DFT results

r²SCAN predicts that Ti5Mo3 (Pmm2) has a density of 6.69 g/cm³, an energy above competing phases of 60 meV/atom, a cohesive energy of 5.07 eV/atom and a states at Fermi level of 1.42 per eV per atom.
r²SCAN gives Ca₂FeO₃Cl (P4/nmm) a density of 3.63 g/cm³, an energy above competing phases of 3 meV/atom and a cohesive energy of 5.27 eV/atom.
r²SCAN predicts that Hf₂CoCuGe₂ (P3m1) has a density of 11.05 g/cm³, an energy above competing phases of 13 meV/atom, a cohesive energy of 5.43 eV/atom and a states at Fermi level of 0.11 per eV per atom.
r2SCAN+rVV10 predicts that In2GeS (I-42d) has a density of 5.07 g/cm³, an energy above competing phases of 33 meV/atom and a cohesive energy of 3.43 eV/atom.
r2SCAN+rVV10 predicts that BiInS₂ (P2₁/m) has a density of 6.10 g/cm³, an energy above competing phases of 23 meV/atom and a cohesive energy of 3.39 eV/atom.
r²SCAN gives Zr3Bi (I-4) a density of 8.30 g/cm³, an energy above competing phases of -12 meV/atom, a cohesive energy of 5.16 eV/atom and a states at Fermi level of 0.59 per eV per atom.
r²SCAN predicts that Nb₃AuAl₃ (Cmcm) has a density of 7.77 g/cm³, an energy above competing phases of 195 meV/atom, a cohesive energy of 5.04 eV/atom and a states at Fermi level of 0.39 per eV per atom.
r²SCAN gives Fe₁₃Si₃ (Pm3̄m) a density of 7.42 g/cm³, an energy above competing phases of 17 meV/atom, a cohesive energy of 4.82 eV/atom and a states at Fermi level of 0.71 per eV per atom.